| formula | symmetry | method | remark | result | measured |
|---|---|---|---|---|---|
| Cu3PS4 | I-42m, No. 121 | r²SCAN | without LO-TO splitting | ω_max(Γ) 464 cm-1 | Cu3PS4 (Pmn21): highest zone-centre phonon 539 cm⁻¹ (298 K, A' mode, IR and Raman) |
| sodium hafnium fluoride (Na2HfF6) | P42/mnm, No. 136 | r²SCAN | without LO-TO splitting | ω_max(Γ) 595 cm-1 | - |
| platinum zinc aluminum silicide (Pt4ZnAlSi) | P4/mmm, No. 123 | r2SCAN, harmonic | - | lowest optical phonon frequency ω_opt(Γ) in r2SCAN (< 0 if imaginary) 67 cm-1; highest zone-centre mode frequency from r²SCAN, neglecting LO–TO splitting 384 cm-1; r2SCAN minimum phonon frequency ω_min over cell-doubling modes (< 0 if imaginary) 49 cm-1; softest unstable phonon frequency calculated with the r2SCAN functional (negative, or 0 if there is none) 0 cm-1; highest phonon frequency calculated with r2SCAN 384 cm-1; r2SCAN phonon frequency averaged over all modes 173 cm-1 | - |
| CsXeF7 | P213, No. 198 | r²SCAN | - | E_f -1.3 eV/atom | - |
| ordered Cd0.75Zn0.25GeO3 | R-3, No. 148 | r²SCAN | - | largest principal effective mass of holes 9.66 mₑ; energy separation to the next band at the valence band maximum 0.06 eV; smallest vertical gap to the next band up among states near the conduction band edge 0.73 eV; minimum VB1–VB2 splitting over states near the VBM 0.00 eV; energy separation between the CBM and the opposite-spin conduction band edge 0.00 eV; abs(E_v↑ − E_v↓) 0.00 eV | - |
| Zn-Al compound Zn2Al | Cmmm, No. 65 | r²SCAN | - | E_f 0.0 eV/atom | - |
| KIO3 | Pna21 | r2SCAN+rVV10 | - | total magnetic moment per atom 0.0 μB per atom | - |
| (NH4)2NaAlF6 | Fm-3m | r²SCAN | - | E_f -1.8 eV/atom | - |